Computed values

Ag4Ta3NbO12 (Im-3m) | MS1 (remark: doubtful: it includes the strain energy of another functional's geometry) | ΔE_mix vs. Pm-3m AgTaO3 and Pm-3m AgNbO3: 0.114 meV/atom
Ag4TaNb3O12 (Im-3m) | HSE06 (remark: doubtful: the cell and its end members may not have kept one structure) | ΔE_mix vs. Pm-3m AgTaO3 and Pm-3m AgNbO3: 0.254 meV/atom